compound & case & theory & remark & result \\
\hline
free-standing brookite TiO$_{2}$(111) slab with 2 cation layers & Miller indices referred to a 9.2 × 5.4 × 5.1 Å cell, clean surface & r2SCAN+rVV10 & not checked against measurements; these methods wrongly put other TiO2 phases below rutile & energy relative to the bulk rutile (P42/mnm) phase 679.9 meV per cation; energy of the crystal that it was cut from relative to the bulk rutile (P42/mnm) phase -15.8 meV per cation \\
atomic P adlayer on Al-terminated θ-CuAl$_{2}$(001) & A = 1.46 nm² & rev-vdW-DF2 & - & work function (0.7 per nm²) 4.34 eV; mean Bader charge per adsorbate (0.7 per nm²) -1.84 e \\